Calculated properties

- Fe1 Nb1 (Pm-3m): SCAN net magnetization 0.56 μB/atom
- cadmium indium oxide (I4<sub>1</sub>/amd), Ta atom occupying an In lattice site, 1 out of 8: vdW-DF3-opt2 calculated largest energy gap near the Fermi level 0.845 eV, calculated energy gap between occupied and unoccupied states 0.000 eV
- Cu2 Mn1 Ni2 Pd4 (Imm2): MACE-MPA-0 (machine-learned potential) compression modulus 155 GPa
- O6 Os1 Ra2 Y1 (Fm-3m), Ba atom occupying a Ra lattice site, 1 out of 8: HISS (remark: not the ground state) calculated largest energy gap near the Fermi level 2.736 eV, calculated energy gap between occupied and unoccupied states 2.736 eV, total spin moment per cell 12 Bohr magnetons, maximum local spin moment 1.751 Bohr magnetons
- 2H-tungsten(IV) selenide, Te atom occupying a W lattice site, 1 out of 8: r²SCAN+D3(BJ) unit-cell parameter a 3.382 Å, unit cell dimension c 12.94 Å, avg. dopant–NN distance (6 neighbors) 2.702 Å, atomic volume change ΔΩ/Ω<sub>0</sub> 3.839 %
- Mg1 Pt2 Si2 (C2/m), (010) slab, 3.4 Å thick: HSE electronic DOS in a window of about ±0.2 eV centered on the Fermi energy 0.456 states/eV per atom
- Ag1 Ti1, (101) slab, about 14 Å thick, with copper in place of the outermost silver: GGA-PBEsol WF 4.23 eV
- KScTi2O6 (C2/c), (001) surface, 5.9 Å film: GGA-PBEsol electron affinity (EA) 2.28 eV